Calculated properties

formula	symmetry	system	method	remark	result
double perovskite NaBa2O6I(110) surface	-	d_slab = 8.8 Å	r²SCAN	-	surface energy per unit area 0.9 J m-2
monoclinic NbW4Mo	C2/m, #12	Zr_W center (next to 2 Mo, 1 Nb and 5 W), on 1 of 24 sublattice sites	r2SCAN+D3(BJ)-ATM	-	substitution energy E_sub 0.4 eV
tetragonal U2Fe2Sn(100) surface	P4/mbm, #127	d_slab = 7.2 Å	LDA	doubtful: it includes the strain energy of another functional's geometry	surface energy per unit area 1.9 J m-2
wolframite-type GaTaO4	-	-	MACE-MPA-0 (machine-learned potential)	-	GH 81.21 GPa; VRH Young's modulus 212.6 GPa; VRH Poisson's ratio 0.309
monoclinic In5GaSe3S3	Cm, #8	-	rev-vdW-DF2	-	electron effective mass 0.12 m₀
tetragonal Ti5Co4Cu(110) surface	P4/mmm, #123	d_slab = 6.2 Å	PBEsol	-	density of electronic states g(E) within roughly 0.2 eV on either side of the Fermi level 0.810 states/eV per atom; spin polarization near EF 4.74 %; maximum site-projected spin moment 0.218 μB
rhombohedral CdS(11-20) surface	R3m, #160	d_slab = 4.1 Å	HSE06	-	surface energy per unit area 0.3 J m-2
TiRuFeGe	F-43m	-	HSE06	-	computed energy band gap 1.3 eV
tetragonal ordered Mg0.2Cd0.8S0.6Te0.4	I-4m2, #119	-	PET-OMat-S+D3(BJ) (machine-learned potential)	-	ΔEf -0.6 eV atom⁻¹
trigonal Nb3V4Sn2	P-3m1, #164	neutral Sn_Nb center (next to 6 Sn and 8 V), 36-atom cell, chemical potentials of the pure elements	HSE06	doubtful: it includes the strain energy of another functional's geometry	formation energy 0.0 eV
orthorhombic CoPt2Ni	Pmm2, #25	-	EAM (force field)	-	V/N 13 A^3/atom
monoclinic ordered Sn0.5Ge0.5SSe	P2_1/m, #11	two-dimensional structure, 2-layer	EV93	-	mh* (harmonic average over directions) 0.538 m₀
L21 HfPd2Al(110) surface	-	d_slab = 6.7 Å	PET-OMAD-S (machine-learned potential)	-	surface energy per unit area 1.5 J m-2
triclinic NbSeSI2	P-1, #2	two-dimensional structure, 1 ML	HSE06+D3	-	⟨dNN⟩ 2.528 Å; geometric thickness (center to center of the outermost atoms) 4.344 Å; a 7.100 Å; unit-cell edge length b 11.82 Å
orthorhombic TiNi5	Cmmm, #65	-	EAM (force field)	-	V/N 12 A^3/atom
Fe2SnF6	C2/m	-	r²SCAN	-	magnetic moment per atom 0.9 μ_B/atom
hexagonal Mg3Pt3Al2	P6_3/mcm, #193	-	LDA	-	density of electronic states g(E) within roughly 0.4 eV on either side of the Fermi level 0.364 states/eV per atom
monoclinic Sr3Cr2O8	C2, #5	-	r²SCAN	-	a 9.633 Å; unit-cell edge length b 5.556 Å; length of lattice vector c 7.442 Å
rhombohedral CsBiSTe(11-20) surface	R3m, #160	d_slab = 8.7 Å	r²SCAN	-	surface energy per unit area 0.2 J m-2
hexagonal Ag2PdSn(11-20) surface	P-6m2, #187	d_slab = 9.0 Å	LDA	doubtful: it includes the strain energy of another functional's geometry	surface energy per unit area 0.8 J m-2
monoclinic PdNi2Sn4	C2/m, #12	-	HSE12s	-	computed energy band gap 0.0 eV
hexagonal Cd3S2Se(10-10) surface	P6_3mc, #186	d_slab = 3.6 Å	HSE06	-	electron affinity (EA) 3.4 eV
tetragonal TaWMoSi6	I4mm, #107	-	HSE06	-	computed energy band gap 0.0 eV
MgCdSeTe	Cc	(010) surface, 4.4 Å film	r²SCAN	-	surface energy per unit area 0.3 J m-2